Calculated properties

InP (space group F-43m), under hydrostatic tension
functional: HSE06 on r2SCAN geometries
remark: not checked against measurements
σ_ideal in hydrostatic tension (est. at r2SCAN ε_peak): 10.7 GPa

HiPr-amd adsorbed on Al/Co-terminated CoAl(110), HiPr-amd: N,N'-diisopropylacetamidine
functional: detailed balance with unit sticking on r2SCAN+rVV10//rev-vdW-DF2
remark: the same calculation in rev-vdW-DF2 missed its lab check on binding energies; the program warned about an electronic state; the slab's lower magnetic state isn't used
log10 k_des (s⁻¹) at 200 °C: 0.3
log10 k_des (s⁻¹) at 300 °C: 3.8
log10 k_des (s⁻¹) at 400 °C: 6.3

gas-phase reaction FeBr2 → FeBr + Br
functional: ωB97M(2)//PBE0-D3(BJ)
remark: a ground state's spin is unsure
bond dissociation enthalpy at 298 K: 395.2 kJ mol⁻¹

gas-phase reaction Al(C2H5)2Cp → Al(C2H5)(CH2)Cp + CH3
functional: a collision-limit estimate on PBE0-D3(BJ) with Lindemann falloff
remark: not checked against measurements
log10 of the upper limit to the rate constant in s⁻¹ at 300 °C in 100 Pa of N2: -11.8